{"formula": "film of P-6m2 MoP (10-11) on P42/mnm TiO2 (100)", "xc": "r²SCAN+rVV10 with HSE06 band edges", "remark": "this method failed a lab check: a barrier's change between two metals on one substrate", "electron injection barrier [eV]": 0.52, "hole injection barrier [eV]": 2.85}
{"formula": "film of VNi2 on GaN (0001)", "xc": "r²SCAN with HSE06 band edges", "remark": "this method failed its lab check", "electron injection barrier [eV]": 0.76, "hole injection barrier [eV]": 2.39}
{"formula": "P_Si substitutional impurity at the NiSi2(001)∥Si(001) interface", "case": "1.69 x 10^14 cm^-2", "xc": "HSE06", "remark": "an idealized interface; the same calculation in r2SCAN failed its lab check", "relative energy when substituting for Si in the bulk-like region of Si (main interface site = 0) [eV]": 0.37, "substitutional impurity energy in the third atomic plane of silicon, referenced to the principal interface site [eV]": 0.00, "energy with respect to the main interfacial site when replacing Si in the first atomic layer of silicon [eV]": 0.12, "energy change on moving the impurity from the main interface site to the Si site in the bulk of NiSi2 [eV]": 0.62}
{"formula": "R-3c Fe2O3(01-12) on Pmc21 AlInN2(010) [wurtzite (10-10)]", "xc": "r²SCAN+rVV10 with HSE06 band edges", "E_v(Fe2O3) - E_v(AlInN2) [eV]": -0.55, "E_c(Fe2O3) - E_c(AlInN2) [eV]": 0.38}
{"formula": "bilayer of ZrNCl", "xc": "r²SCAN+rVV10", "remark": "this method failed a lab check: normal stiffness", "interfacial normal stiffness [GPa/nm]": 48.8}
{"formula": "P-4m2 AlInP2 (100) [zincblende (110)] with a Pnnm FeAs2 (101) overlayer", "xc": "r²SCAN+rVV10 with HSE06 band edges", "E_v(FeAs2) - E_v(AlInP2) [eV]": 0.30, "E_c(FeAs2) - E_c(AlInP2) [eV]": -0.56}
{"formula": "Pmc21 AlGaN2(010) [wurtzite (10-10)] on R-3c Al2O3(01-12)", "xc": "r²SCAN+rVV10", "ideal work of separation [J/m^2]": 1.26, "shortest interatomic distance across the interface [Å]": 1.92, "interface dipole potential step ΔV [eV]": -0.04}
{"formula": "Rh3Fe on amorphous SiO2", "xc": "r2SCAN", "remark": "a learned potential made the glass", "effective gate work function φ_m,eff [eV]": 4.599, "electrode work function (WF) after interface cleavage [eV]": 4.746, "unrelaxed W_ad [J/m^2]": 0.685}
{"formula": "Al0.3125Ga0.6875As0.0625Sb0.9375/InP0.75As0.25 heterojunction grown on InP(001)", "xc": "HSE06 + SOC", "E_c(InP0.75As0.25) - E_c(Al0.3125Ga0.6875As0.0625Sb0.9375) [eV]": -0.726, "E_v(Al0.3125Ga0.6875As0.0625Sb0.9375) - E_v(InP0.75As0.25) [eV]": 0.940, "computed energy gap of Al0.3125Ga0.6875As0.0625Sb0.9375 [eV]": 0.880, "computed energy gap of InP0.75As0.25 [eV]": 1.094}
{"formula": "interface between Ru (0001) and tugarinovite-structured MoO2 (100)", "xc": "r²SCAN+rVV10", "ideal work of separation [J/m^2]": 2.14, "W_adh (upper limit 2 × metal surface energy) [J/m^2]": 2.14, "contact angle (CA) [degrees]": 110, "interlayer distance at the interface [Å]": 1.92}
{"formula": "R-3m Bi2Te2Se (0001) deposited on P63/mmc MoTe2 (0001)", "xc": "r²SCAN+rVV10", "ideal work of separation [J/m^2]": 0.28, "shortest interatomic distance across the interface [Å]": 3.80, "interface dipole potential step ΔV [eV]": 0.02}
{"formula": "amorphous Y0.8Al0.2O1.5 on SiGe", "xc": "r²SCAN with hybrid band edges", "remark": "a learned potential made the glass; this method failed its lab check", "E_c(Y0.8Al0.2O1.5) - E_c(SiGe) [eV]": 2.325, "E_v(SiGe) - E_v(Y0.8Al0.2O1.5) [eV]": 2.889}
{"formula": "R-3m PtCoO2 (0001) deposited on P2/c ScTaO4 (110)", "xc": "r²SCAN+rVV10", "remark": "this method failed a lab check: work of separation", "ideal work of separation [J/m^2]": 2.30}
{"formula": "Pnma MoO3 (100) deposited on P63mc InN (10-10)", "xc": "r²SCAN+rVV10", "ideal work of separation [J/m^2]": 0.54, "shortest interatomic distance across the interface [Å]": 2.25, "interface dipole potential step ΔV [eV]": 1.42}
{"formula": "P63/mmc Hf2S (0001) deposited on Pm-3m MgPd (111)", "xc": "r²SCAN+rVV10", "ideal work of separation [J/m^2]": 3.61, "shortest interatomic distance across the interface [Å]": 2.57, "contact potential [eV]": 0.05}
{"formula": "P42/mnm TaO2(110) on I4/m Nb5Te4(110)", "xc": "r²SCAN+rVV10", "ideal work of separation [J/m^2]": 0.72, "shortest interatomic distance across the interface [Å]": 2.16, "contact potential [eV]": -0.58}